Bi2OS2 (space group P4/nmm), substitutional fluorine impurity at the oxygen site (F_O), growth conditions giving the lowest defect formation energy
functional: r2SCAN+rVV10 with HSE06 band edges
formation energy for EF in the middle of the band gap: -0.36 eV

Zr3SiO8 (space group I-42m), Zr on Si's site, in the growth that favours it most
functional: r2SCAN with HSE06 band edges
remark: further charges may be stable
formation energy for EF in the middle of the band gap: 0.43 eV

3C-SiC, complex formed by a substitutional boron impurity at the silicon site and a silicon vacancy defect (B_Si–Vac_Si)
functional: hybrid DFT (HSE06)
remark: B_Si–v_Si(0) can rearrange into a lower defect; B_Si–v_Si can rearrange into a lower defect
magnetic moment (q = 0): 1 μB

SrRuO4 (101) (space group I4_1/a), top layer Sr, then O
functional: DFT (r2SCAN)
calculated surface band gap: 0.76 eV

painite (CaAl9ZrO15(BO3)), neutral calcium vacancy defect (Vac_Ca), Ca-rich regime
functional: DFT (r2SCAN)
defect formation energy without geometry optimisation: 10.68 eV
change in total magnetization: 2 μB

beta-Ga2O3, complex formed by a substitutional lithium impurity at the gallium site and a substitutional lithium impurity at the gallium site (Li_Ga–Li_Ga)
functional: hybrid DFT (HSE06)
pair binding energy for Li_Ga^0 + Li_Ga^0 ⇌ (Li_Ga-Li_Ga)^0 (positive = bound): 1.99 eV
pair binding energy for Li_Ga^- + Li_Ga^0 ⇌ (Li_Ga-Li_Ga)^- (positive = bound): 1.27 eV
pair binding energy for Li_Ga^2- + Li_Ga^- ⇌ (Li_Ga-Li_Ga)^3- (positive = bound): -0.14 eV

La3AgSiS7 (space group P6_3), substitutional cobalt impurity at the lanthanum site (Co_La)
functional: r2SCAN with HSE06 band edges
remark: further charges may be stable
free-to-bound emission linewidth at 300 K (hole capture in charge state -2): 0.42 eV

BeO, Cl migration by the interstitial mechanism, wurtzite, charge -1
functional: RPA+ on HSE06's orbitals
remark: this method missed its lab check
migration energy Em for 3D transport: 2.06 eV

Zn3BeSe4 (space group P-43m), selenium self-interstitial (Se_i)
functional: r2SCAN with HSE06 band edges
(2+/+) thermodynamic transition level above the valence band edge: 0.24 eV
(2+/+) thermodynamic transition level below the conduction band edge: 2.74 eV
(+/0) thermodynamic transition level above the valence band edge: 0.47 eV
(+/0) thermodynamic transition level below the conduction band edge: 2.52 eV
(0/2-) thermodynamic transition level above the valence band edge: 2.49 eV
(0/2-) thermodynamic transition level below the conduction band edge: 0.49 eV

zinc blende GaN (space group F-43m), substitutional silicon impurity at the gallium site (Si_Ga)
functional: r2SCAN with HSE06 band edges
(+/0) thermodynamic transition level above the valence band edge: 2.98 eV
(+/0) thermodynamic transition level below the conduction band edge: 0.02 eV
measured: GaN (P63mc): defect level below the conduction band 0.59 eV (for Si, deep Si-associated trap, not the shallow donor), defect level below the conduction band 17 meV (for Si, donor, activation energy)

Sr2MgGe2O7 (space group P-421m), N on O's site, site 2c at 0 0.5 0.82
functional: hybrid DFT (HSE06)
(0/-) thermodynamic transition level above the valence band edge: 2.33 eV
(0/-) thermodynamic transition level below the conduction band edge: 3.16 eV

Bi2GeSe4 (space group R-3m), selenium vacancy defect (Vac_Se), crystallographic site 6c, frac. coords. [0, 0, 0.13]
functional: hybrid DFT (HSE06)
remark: further charges may be stable
(2+/+) thermodynamic transition level above the valence band edge: 0.86 eV
(2+/+) thermodynamic transition level below the conduction band edge: 0.00 eV
(+/0) thermodynamic transition level above the valence band edge: 0.86 eV
(+/0) thermodynamic transition level below the conduction band edge: 0.00 eV

Cu2ZnSiSe2S2 (space group C2), substitutional nitrogen impurity at the sulfur site (N_S), growth conditions giving the lowest defect formation energy
functional: r2SCAN with HSE06 band edges
remark: further charges may be stable
formation energy for EF in the middle of the band gap: 2.22 eV

TmPtAl (space group Pnma), (101) surface, ending in TmPt over Tm
functional: DFT (r2SCAN)
direction-averaged surface stress (tensile positive): 2.0 N/m

WMo3S8 (space group P-6m2)
functional: r2SCAN+rVV10
shortest Mo–S bond length: 2.40 Å
shortest W–S bond length: 2.41 Å

CaF2 (space group Fm-3m), Y on Ca's site
functional: hybrid DFT (HSE06)
remark: the host may rearrange around Y_Ca(-1)
(+/-) thermodynamic transition level above the valence band edge: 8.80 eV
(+/-) thermodynamic transition level below the conduction band edge: 0.65 eV

Ag3Sn2Ge3P6 (211) (space group I-43m), top layer Ag, then Ge2P2, from the bulk band edges
functional: hybrid DFT (HSE06)
E_vac − E_CBM: 3.88 eV

rhombohedral La2CoMnO6 (10-11), top layer half a layer of Co, then O, from the bulk band edges
functional: r2SCAN+U
E_vac − E_VBM: 4.15 eV

LaPS (space group Pnma), substitutional bromine impurity at the sulfur site (Br_S), crystallographic site 4c, frac. coords. [0.01, 0.25, 0.31]
functional: hybrid DFT (HSE06)
(+/0) thermodynamic transition level above the valence band edge: 0.72 eV
(+/0) thermodynamic transition level below the conduction band edge: 0.02 eV

BiSb7Te12 (space group C2/m), antisite tellurium on the bismuth sublattice (Te_Bi), growth conditions giving the lowest defect formation energy
functional: r2SCAN+rVV10 with HSE06 band edges
remark: further charges may be stable
E_form at the VBM (q = +1): 0.33 eV
E_form at the VBM (q = 0): 0.62 eV
E_form at the VBM (q = -1): 0.90 eV

Mg2Cd3TeS4 (space group I-4m2), sulfur vacancy defect (Vac_S), 4f (0, 0.5, 0.64), growth limit minimizing the defect's ΔHf
functional: r2SCAN+rVV10 with HSE06 band edges
remark: further charges may be stable
formation energy for EF in the middle of the band gap: 1.90 eV

bixbyite In2O3, complex formed by a substitutional carbon impurity at the oxygen site and a substitutional zinc impurity at the indium site (C_O–Zn_In)
functional: DFT (r2SCAN)
remark: C_O–Zn_In(+5) may not be converged
(5+/3+) thermodynamic transition level above the valence band edge: 1.02 eV

calcite-type ScBO3, substitutional germanium impurity at the boron site (Ge_B)
functional: hybrid DFT (HSE06)
(+/-) thermodynamic transition level above the valence band edge: 4.48 eV
(+/-) thermodynamic transition level below the conduction band edge: 1.82 eV

bcc Fe (100), top layer Fe, then Fe
functional: DFT (r2SCAN)
Δz of surface Fe (positive away from the slab center): -0.06 Å